Calculated properties

According to DFT-r2SCAN, the point defect F_O (site 1 of 2) in O6 Ta1 Ti2 [P4_2/mnm, #136] (site fraction 1/24) has a substitution energy of 0.0 eV.
At the PBEsol+D3 level, Ge substituting for Ga in Ga4NPAs2 [I-42m] (1 in 16) (remark: doubtful: it includes the strain energy of another functional's geometry) shows a substitution energy of 1.0 eV.
At the DFT (LDA) level, the point defect P_S (site 4 of 7) in Nb1 S7 Te1 W3 [P3m1, #156] (site fraction 1/21) (remark: doubtful: it includes the strain energy of another functional's geometry) shows a substitution energy of 1.7 eV.
According to DFT-r2SCAN, the point defect Cl_P (site 3 of 4) in beta-zinc diphosphide [P2_1/c, #14] (site fraction 1/16) has a substitution energy of 0.6 eV.
At the r2SCAN+SOC level, the point defect Ag_Ti (site 1 of 8) in Ta1 Ti2 [P2_1/m, #11] (site fraction 1/32) (remark: doubtful: it includes the strain energy of another functional's geometry) shows a substitution energy of 0.3 eV.
At the DFT-PBEsol level, Mn substituting for Cu in MgCu4Bi [F-43m] (1 in 16) (remark: doubtful) shows a substitution energy of 0.8 eV.
At the N12 level, In substituting for Ge (site 1 of 2) in GeS2 [Fdd2] (1 in 12) (remark: doubtful: it includes the strain energy of another functional's geometry) shows a substitution energy of 1.4 eV.
At the DFT-r2SCAN level, As substituting for S (next to 1 Sn and 2 Ti) in a sheet of Hf2Ti2SnS10 (1 in 30) (remark: doubtful) shows a substitution energy of 2.5 eV.
According to GAM, the point defect Cl_Se in Al1 Cd1 In1 Se4 [I-4, #82] (site fraction 1/20) (remark: doubtful: it includes the strain energy of another functional's geometry) has a substitution energy of -0.1 eV.
According to DFT-PBEsol, the point defect Si_P in Ag3 P1 Se4 [Pmn2_1, #31] (site fraction 1/4) has a substitution energy of -0.9 eV.
According to DFT-r2SCAN, the point defect Al_Zn in Ga1 Ir2 Zn2 [P4/mbm, #127] (site fraction 1/12) has a substitution energy of -0.8 eV.
At the DFT (LDA) level, the point defect Bi_Ge in Cu1 Ge1 Ti1 [I4/mmm, #139] (site fraction 1/18) (remark: doubtful: it includes the strain energy of another functional's geometry) shows a substitution energy of 1.9 eV.
At the BEEF-vdW level, Li substituting for Cu in Ti2FePt2CuAl2 [P-4m2] (1 in 4) (remark: doubtful: it includes the strain energy of another functional's geometry) shows a substitution energy of -0.3 eV.
According to DFT-r2SCAN, As substituting for S (site 2 of 6) in Mg3Cd4S6Se [Cm] (1 in 12) has a substitution energy of 3.2 eV.
At the mBEEF level, the point defect Cl_O (site 5 of 7) in La1 O7 Ti3 [P2_1/m, #11] (site fraction 1/28) (remark: doubtful: it includes the strain energy of another functional's geometry) shows a substitution energy of 4.5 eV.
At the HSE06+D3(BJ) level, Na substituting for Ga (site 1 of 2) in GaSe [P-6m2] (1 in 16) (remark: doubtful: it includes the strain energy of another functional's geometry) shows a substitution energy of 0.9 eV.